{"formula": "bare Ir(111)", "case": "Mo atom (bonded to 2 O and 2 Cl, and to 2 Ir of the surface) of intact adsorbed MoO2Cl2, coverage 0.98 per nm²", "xc": "r²SCAN+rVV10", "remark": "partly dissociated, with a bond stretched by over 18%; at best metastable, as a reacted form is lower", "d_min(Mo–O) [Å]": 1.68, "longest Mo–O bond length [Å]": 1.80, "d_min(Mo–Cl) [Å]": 2.42, "longest Mo–Cl bond length [Å]": 2.72, "minimum Mo–Ir bond distance to the substrate [Å]": 2.45, "longest adsorbate–surface Mo–Ir bond [Å]": 3.03}
{"formula": "bare AlN(10-10)", "case": "Mo atom (in ClMoO2; bonded to 2 O and Cl, and to 2 N of the surface) of reacted MoO2Cl2 (split into ClMoO2 (on Al and N) and Cl (on Al)), coverage 1.08 per nm²", "xc": "r²SCAN+rVV10", "remark": "other products may be lower", "d_min(Mo–O) [Å]": 1.67, "longest Mo–O bond length [Å]": 1.84, "r(Mo-Cl) [Å]": 2.71, "minimum Mo–N bond distance to the substrate [Å]": 1.84, "longest adsorbate–surface Mo–N bond [Å]": 2.18, "height relative to the topmost heavy atom of the surface before adsorption [Å]": 1.4}
{"formula": "half-monolayer (2×1) phase of O in triply coordinated sites on Mo(110)", "case": "surface Mo atom (bonded to 2 O and 10 Mo, and to F of the adsorbate; 1.1 Å below the adsorbate-free surface's top heavy atom) beside intact adsorbed HfF4, coverage 0.89 per nm²", "xc": "r²SCAN+rVV10", "d_min(Mo–O) [Å]": 2.06, "longest Mo–O bond length [Å]": 2.13, "shortest Mo–Mo bond length [Å]": 2.56, "d_max(Mo–Mo) [Å]": 3.26, "interatomic distance of the Mo-F bond (substrate to adsorbate) [Å]": 2.49}
{"formula": "bare TiO₂ anatase (101) surface", "case": "Mo atom (in MoO2; bonded to 2 O, and to 2 O of the surface) of the adsorbed product of the step MoO2Cl* → MoO2* + Cl* (earlier: MoO2Cl2 dissociates at its bond to Cl), coverage 0.86 per nm²", "xc": "r²SCAN+rVV10", "remark": "the product may have lower forms", "d_min(Mo–O) [Å]": 1.67, "longest Mo–O bond length [Å]": 1.80, "minimum Mo–O bond distance to the substrate [Å]": 1.79, "longest adsorbate–surface Mo–O bond [Å]": 1.87, "height relative to the topmost heavy atom of the surface before adsorption [Å]": 1.4}
{"formula": "bare W(110)", "case": "Mo atom (in ClMoO2; bonded to 2 O and Cl, and to W of the surface) of the adsorbed product of the step MoO2Cl2 → MoO2Cl* + Cl*, coverage 0.88 per nm²", "xc": "r²SCAN+rVV10", "remark": "the product may have lower forms", "d_min(Mo–O) [Å]": 1.88, "longest Mo–O bond length [Å]": 1.95, "r(Mo-Cl) [Å]": 2.29, "Mo–W bond length to the surface [Å]": 2.47, "height relative to the topmost heavy atom of the surface before adsorption [Å]": 2.1}
{"formula": "pristine ruthenium (0001) substrate", "case": "Mo atom (in MoO2; bonded to 2 O, and to 2 Ru of the surface) of the adsorbed product of the step MoO2Cl* → MoO2* + Cl* (earlier: MoO2Cl2 dissociates at its bond to Cl), coverage 0.99 per nm²", "xc": "r²SCAN+rVV10", "remark": "the product may have lower forms", "d_min(Mo–O) [Å]": 1.70, "longest Mo–O bond length [Å]": 1.81, "minimum Mo–Ru bond distance to the substrate [Å]": 2.50, "longest adsorbate–surface Mo–Ru bond [Å]": 2.52, "height relative to the topmost heavy atom of the surface before adsorption [Å]": 2.0}
{"formula": "clean GaN(101̄0)", "case": "Mo atom (in Cl2MoO2; bonded to 2 O and 2 Cl, and to N of the surface) of reacted MoO2Cl2 (split into ClMoO2 (on Ga and N) and Cl (on Ga)), coverage 1.01 per nm²", "xc": "r²SCAN+rVV10", "remark": "other products may be lower", "d_min(Mo–O) [Å]": 1.67, "longest Mo–O bond length [Å]": 1.76, "d_min(Mo–Cl) [Å]": 2.26, "longest Mo–Cl bond length [Å]": 2.89, "Mo–N bond length to the surface [Å]": 1.95, "height relative to the topmost heavy atom of the surface before adsorption [Å]": 1.9}